Computed values

According to r2SCAN+rVV10, the (11-1) surface of Ge2TeS3 (space group C2) has a surface energy of 0.49 J m-2.